DFT results

The mean line of the regular O atoms 3 to 5.5 Å from the metal in the orthorhombic Hf0.5Zr0.5O2 in a stack of orthorhombic Hf0.5Zr0.5O2 between W(001) electrodes with 6.0 more O per nm² was studied in LAK ΔSCF on r²SCAN geometries (remark: one small model of the interface; the stack has a lower, rebuilt form; the oxide's binding energies are probably too high), where its core-level O 1s binding energy (from the Fermi level, calibrated to one measured line) equals 530.65 eV.

LaOs2Si2 (space group I4/mmm) was studied in r²SCAN + Boltzmann transport (remark: this method missed its lab check), where its phonon-limited resistivity at 373 K (along a) equals 35.0 μΩ cm, its phonon-limited resistivity at 373 K (along c) equals 14.7 μΩ cm and its phonon-limited resistivity at 373 K (averaged over directions) equals 24.0 μΩ cm.

Within PBEsol ΔSCF on r²SCAN+rVV10 geometries, a C atom (bonded to 2 C and F) of intact adsorbed hexafluorobutadiene on bare (001) surface of C54-TiSi2 (coverage 0.64 per nm²) (remark: its lab check passed, but had no case like this; the thin slab distorts; the surface is metastable, as it has a lower form; at best metastable, as a reacted form is lower) is found to have a core-level C 1s binding energy (from the Fermi level, calibrated to one measured line) of 287.38 eV.

Within r²SCAN, an O atom (bonded to 2 In and 1 Zn; 3.41 Å from the defect) at an O vacancy (charge +2; the missing O was bonded to 2 In and 1 Ga; nearest metals In at 2.2 Å, Ga at 2.3 Å, Zn at 2.8 Å and In at 3.3 Å) in amorphous InGaZnO4 of low density (4.75 g/cm³) (remark: not checked against measurements; a learned potential made the glass; includes a lasting rearrangement of the glass; without the cell's charged background, about 0.2 eV higher per unit of positive charge; with the core hole its sign may differ) is found to have an initial-state O 1s binding-energy shift (relative to its element's mean in the defect-free film) of 0.06 eV and an initial-state O 1s binding-energy shift (relative to the same atom without the defect) of 0.43 eV.

XeF2 adsorbed on Ir(111), with a quarter layer of O in fcc hollows (2×2) (coverage 0.98 per nm², intact) was studied in r²SCAN+rVV10 (remark: at best metastable, as a reacted form is lower in r2SCAN+rVV10), where its net Bader charge on the adsorbate equals -0.01 e and its work function change on adsorption equals -0.22 eV.

Within ωB97X-D3(BJ), gaseous GeH2Et (name: ethyldihydridogermanium) is found to have a zero-point energy of 2.176 eV.

the product complex of the gas-phase ligand exchange Ga(CH3)3 + AlH3 → GaH(CH3)2 + AlH2(CH3) (singlet) was studied in r²SCAN-D4//ωB97X-D3(BJ) (remark: not checked against measurements), where its enthalpy at 298 K relative to the separated reactants equals -150.3 kJ/mol.

the aqueous cleavage of the Si-O bond of Si(OSi(OH)3)F2-OSi(OH)3 (a cluster model of SiO2) by water (3 further explicit waters, in pure water, associative path) was studied in LC-ωPBE-D3(BJ)/SMD//B3LYP-D4 (remark: this method missed its lab check; the change with temperature is unreliable), where its log10 of the Eyring rate per bond in s⁻¹ (80 °C, in pure water) equals 5.8 and its log10 of the Eyring rate per bond in s⁻¹ (160 °C, in pure water) equals 5.4.

Within rev-vdW-DF2, O(ads) on Al-terminated gamma-TiAl(110) (remark: this method missed its lab check) is found to have a formation energy (against H2O(g) and H2(g)) of -2.06 eV.

Within ωB97M-V//ωB97X-D3(BJ), the appearance of H⁺ from gaseous RuH(PF3)3 under electron impact (co-products: Ru(PF3)3 + 2 e⁻) (remark: not checked against measurements; a ground state's spin is unsure) is found to have a thermochemical threshold energy at 0 K of 16.30 eV.

Ni_{i} in 4H-SiC (in its lowest form at each charge) was studied in HSE06 (remark: not checked against measurements), where its transition level above valence band (+2/+1) equals 0.37 eV, its pressure coefficient of the transition level's height above the valence band (+2/+1) equals 12 meV/GPa and its pressure coefficient of the transition level's depth below the conduction band (+2/+1) equals -10 meV/GPa.

Within PBEsol + transition-state theory with r²SCAN vibrations, Al_{i} in HfAl (space group Cmcm) (remark: the same calculation in r2SCAN missed its lab check on diffusion in compounds) is found to have a log10 of the defect's own diffusion coefficient in cm²/s at 300 °C (along a) of -3.7.

Ga (space group Cmcm) was studied in r²SCAN (remark: not checked against measurements; the lattice has imaginary phonons at 295 K in one or more functionals), where its squared Drude plasma energy (along a) equals 93.2 eV², its squared Drude plasma energy (along b) equals 102 eV² and its squared Drude plasma energy (along c) equals 147 eV².

gaseous Mo(PH3) (name: (phosphine)molybdenum) was studied in binary-encounter-Bethe (BEB) theory on Hartree-Fock orbitals with an ωB97M-V threshold (remark: not checked against measurements; Hartree-Fock's electronic state may differ from DFT's; a species has a lower, rearranged form), where its electron-impact ionization rate coefficient (Maxwellian electrons, kT = 2 eV) equals 2.9e-15 m³/s, its electron-impact ionization rate coefficient (Maxwellian electrons, kT = 3 eV) equals 1.1e-14 m³/s, its electron-impact ionization rate coefficient (Maxwellian electrons, kT = 5 eV) equals 3.8e-14 m³/s and its electron-impact ionization rate coefficient (Maxwellian electrons, kT = 10 eV) equals 1.2e-13 m³/s.

A surface O atom (bonded to 2 H and Zr; donating an H bond to N; 0.7 Å above the adsorbate-free surface's top heavy atom) beside reacted benzotriazole (split into C6H4N3 (on Zr) and H (on O)) on hydroxylated monoclinic ZrO2(-111), with 4.5 bridging OH per nm² (coverage 0.75 per nm²) was studied in r²SCAN on r²SCAN+rVV10 geometries (remark: other products may be lower), where its Bader charge of O (ground state) equals -1.34 e and its Bader charge of O (with the core hole, counting its charge) equals -0.87 e.

Within r²SCAN-D4//ωB97X-D3(BJ), the gas-phase ion-pair formation e⁻ + Y(SMe)3 → Y(SMe)2⁺ + SMe⁻ + e⁻ (remark: not checked against measurements) is found to have a thermochemical threshold energy at 0 K of 7.77 eV.